DFT results

crystal, case, theory, remark, In 3d binding energy relative to the average for indium in the defect-free film [eV]
InGaZnO₄ with an amorphous structure, "In atom (with a share of the trapped electrons; neighbours O at 2.15, 2.18, 2.25 and 2.29 Å; nearest metal In at 2.82 Å; 4.57 Å from the defect) at interstitial H (charge -1; as a hydroxyl; nearest metals In at 2.5 Å, In at 2.5 Å, In at 2.6 Å, Zn at 2.9 Å and Ga at 3.1 Å)", LAK ΔSCF on r2SCAN geometries, "not checked against measurements; a learned potential made the glass; metals trap two of the electrons, and in HSE06 such forms are almost never as stable as charge +1; includes a lasting rearrangement of the glass; without the cell's charged background, about 0.2 eV higher per unit of positive charge", -0.26